SevenNet-l3i5 (machine-learned potential) run on cubic LaPd3S4 (Pm-3n), V_{Pd}[0] defect, 32-atom cell, chemical potentials of the pure elements finished: defect formation energy = 1.02 eV